Calculated properties

r2SCAN+rVV10 run on amorphous HfSiO4, one Ne atom, at one cell's lowest site, centred 2.7 Å from the nearest atom of the undisturbed glass, closest contact Ne to O 2.73 Å (remark: not checked against measurements; a learned potential made the glass) finished: solution energy (relative to the free gas, negative if bound) = -0.14 eV, solution-energy zero-point correction ΔE_ZPE = 0.02 eV
PBE0-D3(BJ) on r2SCAN+rVV10 geometries run on hydrogenated a-SiC containing 42 atom % H (Si40C44H60 supercell), reaction Si-CH3 + H2O → Si-OH + CH4 of one molecule with one Si-CH3 bond, at one 1.88 Å bond picked for a low transition state, with the attacked Si bonded to 2 C and 2 Si, and the leaving C to 3 H and 1 Si at angles of 108°, 109° and 114° to the bond (remark: the same calculation in r2SCAN+rVV10 missed its lab check on reaction energies; the glass is a bond-switching model) finished: E_products − E_reactants (free molecule and empty glass as reactants, byproduct removed to the gas phase) = -1.09 eV
r2SCAN+rVV10 run on a free-standing (-111) film of 5 cation layers cut from monoclinic (P21/c) ZrO2, with 1 × (O replaced by 2 Cl) on each face per 44 Å² cell (remark: not checked against measurements) finished: γ_surf (mean of both faces, relative to the crystal and free HCl and H2O at 0 K) = 0.55 J/m², total energy referenced to the monoclinic (P21/c) bulk crystal and isolated HCl and H2O at T = 0 K = 153.2 meV per cation, total-energy change per oxygen atom of the bare film replaced by 2 Cl, with uptake of HCl and release of H2O (exothermic if negative) = -2.242 eV, absolute electrostatic potential energy difference between the vacuum regions on either side of the slab = 0.00 eV, ionization potential change ΔI compared with the bare slab (bulk valence band top to vacuum level, both faces averaged) = 0.91 eV
r2SCAN+rVV10 run on bare Ru(0001), reaction RuO4 → RuO3* + O*, 1.01 nm² cell (remark: other bonds change too) finished: atoms-in-molecules (AIM) charge of the reacting O atom at the transition state = -0.95 e
CCSD(T)//PBE0-D3(BJ) run on gas-phase reaction SiF3(NHtBu) → SiF3 + NHtBu (remark: not checked against measurements) finished: enthalpy of bond dissociation at 298 K = 476.7 kJ mol⁻¹
rev-vdW-DF2//r2SCAN+rVV10 run on Mo(110)-(2×1)-O (0.5 ML, threefold hollow sites) after adsorption of 3.6 F atoms/nm², removal of one surface atom as MoOF4(g), A = 1.12 nm² per surface cell (remark: not checked against measurements; an upper bound) finished: removal energy at the easiest site found, with any ligands taken from the surface = 6.58 eV
r2SCAN+rVV10 run on α-AlF3(01-12) with one added AlF3 unit, reaction Al* + NH3(g) → Al(NH3)* at the added Al atom (originally bonded to 5 F), 1.92 nm² cell (remark: not checked against measurements; a state may be metastable) finished: reaction energy of the ligand's uptake = -1.13 eV
PBE0-D3(BJ) run on gas-phase reaction TaEtCl4 → TaHCl4 + C2H4 finished: modulus of the imaginary harmonic frequency of the transition structure = 110 cm-1, C-H distance of the breaking bond at the TS = 1.883 Å, Ta-C distance of the breaking bond at the TS = 2.565 Å, d(Ta-H) of the forming bond in the transition state = 1.761 Å
LC-ωPBE-D3(BJ)/SMD//B3LYP-D4 run on reaction of SiH(NH2)2-NHSiH3 (H-rich nitride or polysilazane model cluster) with HF2⁻ in water to break the Si–N bond, explicit solvation by 3 further H2O, 1 mol dm⁻³ etchant, by an associative mechanism (remark: this method missed its lab check; the change with temperature is unreliable; probably overstates the barrier, as another protonated group would leave first; ωB97M-V's Si-N barriers are far below those from measured etch rates) finished: lg(k/s⁻¹) per bond from Eyring theory at 80 °C and c(etchant) = 1 mol/L = 2.1
scalar-relativistic PBE0 run on an isolated pair of neutral Cr and Pd atoms, lowest electronic state found, relative to the separate atoms (remark: not checked against measurements) finished: interatomic potential at 0.6 Å = 999.7 eV, interatomic potential at 0.7 Å = 548.1 eV, interatomic potential at 0.8 Å = 313.8 eV, interatomic potential at 0.9 Å = 187.2 eV, interatomic potential at 1 Å = 114.8 eV, interatomic potential at 1.1 Å = 71.16 eV
r2SCAN+rVV10 run on perovskite SrTiO3 with 1 Al for Ti and 1 Nb for Ti in 8 formula units, lowest arrangement found, stress-free, space group Pm (remark: not checked against measurements) finished: VBM O fraction = 0.97, Ti-projected weight of the conduction band edge = 0.78, Nb-projected weight of the conduction band edge = 0.15, O-projected weight of the conduction band edge = 0.05
GGA-PBEsol run on hydroxylated (-111) surface of monoclinic HfO2 with 2.3 terminal OH/nm² and 2.3 bridging OH/nm², band of the O-H stretch of hydrogen-bonded OH bonded to two Hf (the higher in wavenumber of 2 such; one mode per cell) at the reacting site after the step O-H* + WF6 → O-WF5* + HF, A_cell = 1.3 nm² (remark: not checked against measurements; the product may have lower forms) finished: IR intensity per cell from the dynamic dipole normal to the surface = 97 km/mol